DFT results

paratellurite (tellurium dioxide), substitutional W on the Te site (W_Te), 1-in-8 replacement; r2SCAN; substitution energy: -0.98 eV
La3PdCu3 [C2], Ba substituting for La (12-fold site), 1 in 15; PBEsol; substitution energy: 0.76 eV
TeSe2, neutral Se vacancy (V_Se) in a sheet, 36-atom simulation cell; HSE06 (remark: doubtful: the cells may differ in a second way, such as a distortion that only some of them made, so their differences needn't come from the stated change); ionization potential: 5.75 eV
ScHf4Zn5 [#123], substitutional Ti on the Sc site (Ti_Sc), 1-in-4 replacement; PBEsol; substitution energy: 0.46 eV